Task: estimate the r2SCAN+U result for FePaV$_{2}$O$_{6}$ (P1, #1).
Answer: E$_{f}$ -2.69 eV per atom

Task: estimate the r²SCAN result for Mg$_{3}$Cr$_{3}$O$_{8}$ (R$\bar{3}$m, #166).
Answer: site-averaged Cr spin moment (incl. induced contributions) 2.66 μ_B

Q: What does r2SCAN+U give for Ni2PdTiO6 (R3)?
A: The per-atom electron population of the occupied O(2p) states is 5.0 and the normalized first moment of the occupied O 2p projected density of states about the VBM is -3.43 eV.

Q: What does r²SCAN give for Sc8PtAl2 (Immm)?
A: The Sc-3d N(E$_{F}$) per eV per Sc atom is 0.68, the Pt-5d N(E$_{F}$) per eV per Pt atom is 0.10 and the Al-3p N(E$_{F}$) per eV per Al atom is 0.20.

Task: estimate the r²SCAN result for Y$_{8}$P$_{3}$Se$_{4}$S (R$\bar{3}$m, #166).
Answer: shear modulus G 55.8 GPa, elastic modulus 137 GPa, Poisson's ratio 0.23, crystallographic density D$_{x}$ 5.14 g/cc, modulus of hydrostatic compression 85.4 GPa and elastic anisotropy (universal index) 0.75

Task: estimate the r²SCAN result for YNb$_{2}$N$_{4}$ (Cmcm, #63).
Answer: spectral position of the reflectivity minimum 740 nm and reflectance at the local minimum of the reflection spectrum 31 %

Task: estimate the r²SCAN result for Zr$_{2}$TiIn (C2/m, #12).
Answer: per-atom electron population of the occupied Zr(4d) states 3.1, centroid of the occupied Zr 4d PDOS (E$_{F}$ = 0) -1.43 eV, per-atom electron population of the occupied Ti(3d) states 2.8, centroid of the occupied Ti 3d PDOS (E$_{F}$ = 0) -1.09 eV, per-atom electron population of the occupied In(5s) states 1.1 and centroid of the occupied In 5s PDOS (E$_{F}$ = 0) -6.12 eV

Q: What does r²SCAN give for ZrCo$_{2}$Ga$_{5}$ (I4/mmm, #139)?
A: The R at λ = 450 nm is 47 %, the R at λ = 550 nm is 50 %, the R at λ = 633 nm is 49 % and the R at λ = 650 nm is 50 %.